Calculated properties

rigid-ion Morse (force field) predicts that the barium strontium zirconium oxide Ba5SrZrO8 (space group Immm) has a B0 of 59 GPa. GGA-PBEsol gives chalcopyrite CdSiAs2 a volume of 23.7 A^3/atom. HSEsol gives the intermetallic Ag8In(100) surface (space group I4/mmm) (film thickness 8.7 Å) (remark: doubtful: it includes the strain energy of another functional's geometry) a surface energy σ of 1.09 J m-2. HSE gives a (010)-oriented surface of copper niobium oxide Cu3Nb2O8 (space group P-1) (film thickness 4.8 Å) (remark: not the ground state) an ionization potential of 9.41 eV. GGA-PBEsol predicts that a neutral F vacancy (site 1 of 3) in a sheet of MgSb2F8 (33-atom cell) has an E_vac − E_CBM of 3.00 eV. GGA-PBEsol predicts that Ta2Mo3 (space group P4/mmm) has a near-Fermi-level density of states (DOS, window half-width ≈ 0.4 eV) of 0.607 states/eV per atom. HSE predicts that a thin (110)-oriented layer of nickel aluminum phosphide NiAlP (around 12 Å in thickness, indices relative to the ordered structure's axes, outermost Al exchanged for In) has a near-Fermi-level density of states (DOS, window half-width ≈ 0.2 eV) of 0.267 states/eV per atom. PBEsol+SOC predicts that the intermetallic MnFe2Al3(101) surface (space group P4/mmm) (film thickness 5.4 Å) has a near-Fermi-level density of states (DOS, window half-width ≈ 0.2 eV) of 1.042 states/eV per atom, a highest spin magnetic moment among all atomic sites of 2.595 μ_B and a magnitude of the largest atomic orbital magnetic moment of 0.079 μ_B. GGA-PBEsol predicts that MgZr9In2 (space group P4/mmm) has a near-Fermi-level density of states (DOS, window half-width ≈ 0.4 eV) of 0.936 states/eV per atom. optB88-vdW gives the intermetallic Ti4RhAg(110) surface (space group P4/mmm) (film thickness 4.2 Å) a near-Fermi-level density of states (DOS, window half-width ≈ 0.2 eV) of 1.651 states/eV per atom. MS1 predicts that a (10-10)-oriented surface of rubidium potassium sodium antimonide RbKNaSb (space group P-3m1) (film thickness 14.6 Å) (remark: doubtful: it includes the strain energy of another functional's geometry) has a surface energy σ of 0.47 J m-2. MACE-MPA-0 (machine-learned potential) gives a neutral vacancy on the O sublattice (VO) (site 3 of 4) in Lu2Si2O7 (space group P41212) (44-site supercell, all Δμ = 0 relative to the elemental phases) a ΔEf of 6.14 eV.